Computed values

Mo₃S₅Te (space group Cm) | r2SCAN+D3(BJ) | K_0: 52 GPa
AlCoMoNi (space group Pmmm) | SevenNet-0 (machine-learned potential) | K_0: 194 GPa
WMoGeSi₃ (space group Cm) | GGA-PBEsol | K_0: 215 GPa
CdBe₃Te₄ (space group Pmm2) | HSE | K_0: 54 GPa
LaYNi₈Ge₂ (space group Immm) | MACE-MPA-0 (machine-learned potential) | K_0: 142 GPa
Ca₃BeN₂O (space group P4/mmm) | SevenNet-0 (machine-learned potential) | K_0: 86 GPa
Au₃Hg₂In₃Te₈ (space group P4̄) | SevenNet-l3i5 (machine-learned potential) | K_0: 39 GPa
TiAgGa (space group P4/nmm) | PET-MAD-S 1.6 (machine-learned potential) | K_0: 100 GPa
InBPAs (space group P3m1) | PET-OMAD-S (machine-learned potential) | K_0: 78 GPa
NbWB₂ (space group Pmc2₁) | PET-OMat-S (machine-learned potential) | K_0: 292 GPa
Sc₂BiSbO₈ (space group Immm) | GGA-PBEsol | K_0: 171 GPa
HfIrCo4 (space group F-43m) | SevenNet-l3i5 (machine-learned potential) | K_0: 185 GPa
L12 TiAl₃ (space group Pm3̄m) | GGA-PBEsol | K_0: 112 GPa; vs experimental value: TiAl3 (tI8, I4/mmm): bulk modulus 105.6 GPa (polycrystal, average of single-crystal constants)
Ra2LaBiO6 (space group C2/m) | GGA-PBEsol | K_0: 114 GPa
Mg₂Zn₅Se₇ (space group R3m) | PET-OMat-S (machine-learned potential) | K_0: 52 GPa
ZnBi₂F₈ (space group C2/m) | SevenNet-l3i5 (machine-learned potential) | K_0: 62 GPa
LaNi4Ag (space group F-43m) | r²SCAN | K_0: 133 GPa
Sr3GeO (space group Imma) | MACE-MPA-0 (machine-learned potential) | K_0: 48 GPa
ordered MoTe₀.₅Se₁.₅ (space group C2/m) | MACE-MPA-0+D3(BJ) (machine-learned potential) | K_0: 55 GPa
Ti6GaSi (space group P-6m2) | GGA-PBEsol | K_0: 135 GPa
Co₈Al₃C (space group P422) | GGA-PBEsol | K_0: 159 GPa
Au2ZnGeTe4 (space group I-42m) | GGA-PBEsol | K_0: 54 GPa
LuH₂I (space group R3̄m) | MACE-MPA-0+D3(BJ) (machine-learned potential) | K_0: 41 GPa
B₃Al₂P₂Sb₃ (space group R3m) | PET-MAD-S 1.6 (machine-learned potential) | K_0: 91 GPa